Computed values

* tetragonal TaPt<sub>2</sub> (space group No. 139): r2SCAN total magnetic moment per atom 0.00 μB per atom